Computed values

AlLuO3 perovskite, (1 2 1) surface | r2SCAN meta-GGA | E_surf 1.74 J m⁻²
Ca3SbBO3 in No. 194, (10-12) surface | r2SCAN meta-GGA | E_surf 0.98 J m⁻²
Ni2Ta4C in No. 227, (1 0 0) surface, no spin | r2SCAN meta-GGA | E_surf 3.32 J m⁻²
TlSeS in No. 5, (1 1 1) surface | r2SCAN+rVV10 | E_surf 0.31 J m⁻²
Ti2Zr3Si3 in No. 193, (11-20) surface | r2SCAN meta-GGA | E_surf 2.36 J m⁻²
Sn2Li6O7 in No. 2, (1 2 2) surface | r2SCAN meta-GGA | E_surf 0.86 J m⁻²
ZnMo6Si in No. 200, (1 1 1) surface | r2SCAN meta-GGA | E_surf 3.08 J m⁻²
C18S2F10 in No. 2, (0 0 1) surface | r2SCAN+D4 | E_surf 0.08 J m⁻²
InAgTeSe in No. 9, (1 1 -1) surface | r2SCAN+rVV10 | E_surf 0.42 J m⁻²
delafossite CuScO2 in R-3m, (01-12) surface | r2SCAN meta-GGA | E_surf 0.86 J m⁻²
AlFe4Ge in No. 156, (0001) surface, another cut | r2SCAN meta-GGA | E_surf 1.56 J m⁻²
CoMoP in No. 62, (1 1 2) surface | r2SCAN meta-GGA | E_surf 2.07 J m⁻²
Co3Mn2Si in No. 194, (11-23) surface | r2SCAN meta-GGA | E_surf 2.27 J m⁻²
antifluorite Na2S in No. 225, (3 3 1) surface | r2SCAN+rVV10 | E_surf 0.47 J m⁻²
MnSn2 in I4/mcm, (101) surface | r2SCAN meta-GGA | E_surf 0.71 J m⁻²
KInTe2 in I4/mcm, (100) surface | r2SCAN+rVV10 | E_surf 0.31 J m⁻²